Simulation summary

## gaseous Se(tBu)2, name: bis(tert-butyl)selenium
ωB97M-V//ωB97X-D3(BJ) results
remark: the ion is at best metastable
Se(4p) character of the attached electron's orbital after anion fragmentation: 91 %
C(2p) character of the attached electron's orbital after anion fragmentation: 4 %
r_rms of the excess-electron orbital (fragmented anion): 1.8 Å